Simulation summary

According to HISS, Li2GaF5 (P4/mmm, No. 123) has a CBM effective mass of 0.67 m₀.
According to r²SCAN, LiScBr4 (P2/m, No. 10) (remark: doubtful) has a CBM effective mass of 1.36 m₀.
At the r2SCAN+D3(BJ) level, RaCaPd2O6 (P3m1) shows a CBM effective mass of 2.62 m₀.
According to MS0, Mg2Zn2SnPbO8 (C2/m, No. 12) has a CBM effective mass of 0.26 m₀.
According to GGA-PBEsol, Li2AgSO4F (P-42m, No. 111) has a CBM effective mass of 0.53 m₀.
According to r²SCAN, YSc2AlN4 (Cmmm, No. 65) (remark: doubtful) has a CBM effective mass of 0.30 m₀.
According to GFN1-xTB (tight binding), W2Mo2SeS7 (P1, No. 1) (remark: doubtful: it relaxed to a cell whose proportions differ from the given one's by over 8%) has a CBM effective mass of 0.84 m₀.
At the BEEF-vdW level, KLaTi2O6 (Imm2, No. 44) shows a CBM effective mass of 1.02 m₀.